First-principles data

| Compound | Space group | Case | Theory | Remark | Result |
|---|---|---|---|---|---|
| WS$_2$ | - | primary knock-on sulfur atom, 2H stacking, 3 W nearest neighbours, 0 K, 168-atom cell with r2SCAN+rVV10 lattice parameters, initial velocity roughly 3° from [11-20], at 47° to a bond, line of flight passing 0.2 Å from the S atom 3.2 Å ahead, individual trajectory for a 24.8 eV recoil | r2SCAN meta-GGA | not checked against measurements | highest potential energy of any trajectory frame, referenced to the ideal crystal 20.45 eV |
| AlAs | F-43m, no. 216 | primary knock-on aluminum atom, PKA coordinated by 4 As, 144-atom supercell, 0 K, recoil direction [-1 -0.72 0.65], 11° from the direction to a bonded neighbor, impact parameter 0.5 Å with the As atom 2.4 Å ahead, single trajectory, PKA energy 22.6 eV | r2SCAN molecular dynamics | - | potential energy relative to the perfect crystal at 3.56 fs 1.56 eV; potential energy relative to the perfect crystal at 5.43 fs 4.41 eV; potential energy relative to the perfect crystal at 7.48 fs 9.63 eV; potential energy relative to the perfect crystal at 11.64 fs 15.72 eV; potential energy relative to the perfect crystal at 17 fs 4.54 eV; potential energy relative to the perfect crystal at 25.15 fs 4.91 eV |
| AlF$_3$ | - | primary knock-on fluorine atom, α-AlF$_3$, CN = 2 (Al), 176 atoms, 0 K, knock-on ~3° from [10-10], 49° from the closest bond, miss distance 0.3 Å to the F atom 5.0 Å in front, one MD run with 29.7 eV PKA energy | RPBE on r2SCAN geometries | not checked against measurements | highest potential energy of any trajectory frame, referenced to the ideal crystal 22.26 eV |
| ZnGaInO$_4$ | - | primary knock-on oxygen atom, layered, Ga/Zn-ordered, axes b < a < c, PKA bonded to 1 Ga and 3 In, 182-atom supercell, 0 K, recoil ~3° off [001], 56° from the closest bond direction, impact parameter 1.7 Å to the O atom 4.5 Å ahead, single trajectory, recoil energy 15.7 eV | HSE06 on r2SCAN geometries | not checked against measurements; may be off, as a trajectory didn't conserve energy well | highest potential energy of any trajectory frame, referenced to the ideal crystal 12.20 eV |
| WSe$_2$ | - | primary knock-on tungsten atom, 2H phase, CN = 6 (Se), 150-atom supercell, T = 0 K, r2SCAN+rVV10 lattice parameters, v₀ ∥ [-1 0.52 0.48 0.11], 36° from a bond axis, miss distance 0.9 Å to the W atom 3.2 Å ahead, single MD trajectory, 51.4 eV PKA | r2SCAN molecular dynamics | - | potential energy relative to the perfect crystal at 93.1 fs 30.02 eV; potential energy relative to the perfect crystal at 145.42 fs 37.48 eV; potential energy relative to the perfect crystal at 210.86 fs 37.26 eV; potential energy relative to the perfect crystal at 317.23 fs 36.08 eV; potential energy relative to the perfect crystal at 469.17 fs 28.64 eV; potential energy relative to the perfect crystal at 703.79 fs 27.86 eV |
| MoS$_2$ | - | primary knock-on molybdenum atom, 2H phase, CN = 6 (S), 150-atom supercell, T = 0 K, r2SCAN+rVV10 lattice parameters, v₀ ∥ [-1 0.52 0.48 0.11], 36° from a bond axis, miss distance 0.9 Å to the Mo atom 3.0 Å ahead, single MD trajectory, 32.6 eV PKA | RPBE on r2SCAN geometries | not checked against measurements | highest potential energy of any trajectory frame, referenced to the ideal crystal 23.49 eV |
| GaN | P6$_3$mc, no. 186 | primary knock-on gallium atom, wurtzite phase, 51.4 eV PKA bonded to 4 N, 192 atoms, T = 0 K, launched ~3° off [10-10] and 59° off the vector to a bonded neighbor, aimed to miss the N atom 3.7 Å ahead by 0.6 Å, one MD run | r2SCAN molecular dynamics | - | potential energy relative to the perfect crystal at 5.66 fs 2.69 eV; potential energy relative to the perfect crystal at 7.57 fs 4.03 eV; potential energy relative to the perfect crystal at 11.47 fs 7.05 eV; potential energy relative to the perfect crystal at 17.59 fs 15.09 eV; potential energy relative to the perfect crystal at 25.78 fs 21.27 eV; potential energy relative to the perfect crystal at 38.61 fs 21.57 eV |
| GaP | F-43m | recoiling Ga atom, bonded to 4 P, 144-atom cell at 0 K, kicked along [1 1 0.17], 28° from pointing at a bonded neighbour, on a line that passes 0.5 Å from the Ga atom 3.8 Å ahead, one trajectory after a recoil of 35.7 eV | r2SCAN molecular dynamics | - | potential energy relative to the perfect crystal at 5.7 fs 2.27 eV; potential energy relative to the perfect crystal at 8.06 fs 4.79 eV; potential energy relative to the perfect crystal at 11.87 fs 8.20 eV; potential energy relative to the perfect crystal at 17.62 fs 6.56 eV; potential energy relative to the perfect crystal at 26.13 fs 10.23 eV; potential energy relative to the perfect crystal at 38.09 fs 15.24 eV |